Calculated properties

compound & system & theory & remark & isotropic hyperfine parameter a(⁶⁹Ga) [MHz] & Ga-69 dipolar hyperfine constant A_dip (A∥ = A_iso + 2A_dip) [MHz] \\
\hline
hexagonal gallium nitride & beryllium–manganese complex (Be_i–Mn_Ga), charge +1, spin 5/2, about Cs symmetry, nucleus: Ga with 4 N at 1.88 to 2.03 Å and 1 Be at 2.27 Å, 3.6 Å from the atom with the most spin, mean of 2 alike & DD-PBE0 on HSE06 geometries & the isotropic part lacks core polarization & 9.64 & 0.60 \\
monoclinic gallium oxide & gallium-site beryllium (Be_Ga), charge +1, spin 1, on the Ga site with 4 O at a mean 1.84 Å, about C1 symmetry, nucleus: Ga with 6 O at 1.91 to 2.13 Å, 4.25 Å from the atom with the most spin & PBEsol on HSE06 geometries & a lower, rearranged state exists; the isotropic part lacks core polarization & -16.0 & -0.22 \\